KHg2InO4 (space group C2/m), gap: HSE06, wavelength: 589, thickness: 500 | r2SCAN with independent particles and HSE06's gap, where absorption reaches 1 per μm (remark: by direct transitions alone, 0.66 eV above the indirect gap) | photon energy at which absorption reaches 1 per μm: 3.29 eV